Computed values

DFT-r2SCAN gives La6Ru2Ga (C2/m, no. 12) a Ga 4s PDOS per atom integrated over occupied states of 1.3, an occupied Ga 4s band center relative to the Fermi level of -5.77 eV, a Ga 4p PDOS per atom integrated over occupied states of 2.2 and an occupied Ga 4p band center relative to the Fermi level of -1.21 eV.
DFT-r2SCAN gives HfZrTiNiPd3As4 (Pm) a Ni 3d PDOS per atom integrated over occupied states of 8.9, an occupied Ni 3d band center relative to the Fermi level of -2.10 eV, a Pd 4d PDOS per atom integrated over occupied states of 9.2, an occupied Pd 4d band center relative to the Fermi level of -3.73 eV, an As 4s PDOS per atom integrated over occupied states of 1.6 and an occupied As 4s band center relative to the Fermi level of -12.07 eV.
r2SCAN+rVV10 gives Fr2P2S6 (Immm, no. 71) a P 3p PDOS per atom integrated over occupied states of 2.8, a S 3p PDOS per atom integrated over occupied states of 4.6 and a mean energy of the filled sulfur 3p states measured from the valence band edge of -2.05 eV.
r2SCAN+rVV10 gives Sb17S27 (P1, no. 1) a Sb 5s PDOS per atom integrated over occupied states of 1.8, an occupied Sb 5s band center relative to the Fermi level of -8.49 eV, a Sb 5p PDOS per atom integrated over occupied states of 2.4, a S 3p PDOS per atom integrated over occupied states of 4.5 and an occupied S 3p band center relative to the Fermi level of -2.86 eV.